PBEsol run on V2Pd3 (Cmcm) finished: near-Fermi-level density of states (DOS, window half-width ≈ 0.2 eV) = 1.288 states/eV per atom
PBEsol+D3(BJ)-ATM run on NpSb (001) surface (Fm-3m), slab thickness = 18.4 Å finished: near-Fermi-level density of states (DOS, window half-width ≈ 0.2 eV) = 4.161 states/eV per atom, near-EF spin polarization = 96.23 %, maximum local spin moment = 3.632 μ_B
LDA run on BaMg2AuAg (100) surface (I4mm), slab thickness = 6.7 Å finished: near-Fermi-level density of states (DOS, window half-width ≈ 0.2 eV) = 0.483 states/eV per atom
HSE06 run on Cu3Au-type MnPd3 finished: near-Fermi-level density of states (DOS, window half-width ≈ 0.2 eV) = 0.503 states/eV per atom, near-EF spin polarization = -58.55 %, maximum local spin moment = 4.395 μ_B; vs experimental value: MnPd3 (long-period Cu3Au-type superlattice, I4/mmm): ordered moment 4.1 μB (powder, for Mn, neutron diffraction)